crystal  space group  theory  result
Li3ZnGa  P21/m  r²SCAN  volume per atom 14.9 Å3/atom
Zr3RhPt2Al3  P-62m  r²SCAN  N(E_F) including spin-orbit coupling 0.51 per eV per atom; spin-orbit-corrected cohesive energy E_coh 5.86 eV per atom
AuSbSe  C2/c  r2SCAN+rVV10  C44 17.3 GPa; C55 22.0 GPa; C66 33.3 GPa; C15 -0.2 GPa; C25 -0.4 GPa; C35 2.9 GPa
Pd2HfTe3  P21/m  r2SCAN+rVV10  volume per atom 25.5 Å3/atom
Ra2IBrF2  P4mm  r2SCAN+rVV10  volume per atom 29.0 Å3/atom
Mn4Zn5  I4/mmm  r²SCAN  maximum spin moment within an atomic sphere 3.74 Bohr magnetons; splitting between spin-up and spin-down bands averaged over the top 1 eV of filled states 0.132 eV; mean spin-splitting energy over the first 1 eV of the unoccupied bands 0.068 eV; maximum spin polarisation of the current 8 %; altermagnetic stabilisation energy, min E_other − min E_AM 25 meV per magnetic atom
AgFe2S3  P21/c  r2SCAN shifted to the HSE06 gap  b-axis refractive index at 589 nm 3.14; principal index of refraction at λ = 589 nm with vibration direction 60° from c 3.34; 589 nm refractive index along an indicatrix axis inclined at 29° to a 3.39
SrCuGa  P-62m  r²SCAN  ε_2^inter(3 eV) 8.0; ε_2^inter(5 eV) 4.4
Hf10VSnSb4  I422  r²SCAN  electron occupation of the 5d subshell per hafnium atom 3.2; Hf 5d-band center vs. E_F (occupied states) -1.94 eV; electron occupation of the 3d subshell per vanadium atom 3.8; V 3d-band center vs. E_F (occupied states) -1.49 eV; electron occupation of the 5s subshell per tin atom 1.2; Sn 5s-band center vs. E_F (occupied states) -8.63 eV
NaPbLaBr6  P-31c  r2SCAN+rVV10  calculated smallest same-k valence-to-conduction gap with SOC 3.14 eV
LaCoPdAs2  P4/nmm  r²SCAN  N(E_F) 0.40 per eV per atom
K2Mo(BO3)2  P-1  HSE06  calculated minimum direct energy gap 1.88 eV
SrCaVF6  P-31c  r2SCAN+U  energy separation between the spin-up and spin-down valence band maxima 5.16 eV; fully spin-polarised energy range at the bottom of the conduction band 0.22 eV
Li2MgSi  P-43m  r2SCAN shifted to the HSE06 gap  α at 589 nm (direct transitions only) 2.5 per μm; ideal PCE at 0.5 μm absorber thickness (direct transitions only) 10.2 %
Li2Sr2Ge3  Cmcm  r²SCAN  formation enthalpy -0.57 eV per atom
Pd4AgAu5  P4/mmm  r²SCAN  electric field gradient (EFG) V_zz at silver nuclei -2.06 ×10²¹ V/m²; η of the EFG at Ag 0.00
Y6CoPd2  P21/c  r²SCAN  plasma frequency 1.82 eV; rms band velocity at the Fermi level 1.96 ×10⁵ m/s; resistivity–mean free path product (ρλ) 31.1 ×10⁻¹⁶ Ω m²; lowest plasma frequency ω_p 1.76 eV; max. plasma freq. 1.88 eV; resistivity–mean free path product along the best axis 28.2 ×10⁻¹⁶ Ω m²
HgVTeO6  C2/c  r²SCAN  bulk modulus divided by modulus of rigidity 1.76; longitudinal wave velocity 4.15 km/s; transverse speed of sound 2.36 km/s; mean sound velocity v_m 2.62 km/s; Debye characteristic temperature 329 K; minimum lattice thermal conductivity κ_min 0.88 W m⁻¹ K⁻¹
La4Mg  R-3m  r²SCAN  electron occupation of the 5d subshell per lanthanum atom 2.4; La 5d-band center vs. E_F (occupied states) -0.92 eV; electron occupation of the 4f subshell per lanthanum atom 0.1; La 4f-band center vs. E_F (occupied states) -0.55 eV
La2NiSnO6  P21/c  r2SCAN+U shifted to the HSE06 gap  n(0) 2.05; electronic part of the relative permittivity (ε_el) 4.21; refractive index n (λ = 589 nm) 2.09; long-wavelength birefringence 0.025; double refraction for 589 nm light 0.026; Abbe number V_d 39
NiPd4Cu  P4/mmm  r2SCAN + SOC  m_orb(Ni) for M ∥ c 0.064 Bohr magnetons; m_L(Ni) with spins along the a direction 0.068 Bohr magnetons
KMgTiCl6  C2/c  r2SCAN+U+rVV10  hole mass 6° off the a-axis 3.7 m_0; valence-band hole effective mass at an angle of 6° to the reciprocal axis c* 17 m_0
C17H15NO5  P-1  r2SCAN+rVV10  m_e* 19.00 m_0
Zr2NiSi  Amm2  r²SCAN  electric field gradient (EFG) V_zz at nickel nuclei 2.67 ×10²¹ V/m²; η of the EFG at Ni 0.01; magnitude of the Ni quadrupole coupling constant 10.5 MHz; frequency of the uppermost Ni NQR line 5.24 MHz; electric field gradient (EFG) V_zz at silicon nuclei 0.23 ×10²¹ V/m²; η of the EFG at Si 0.99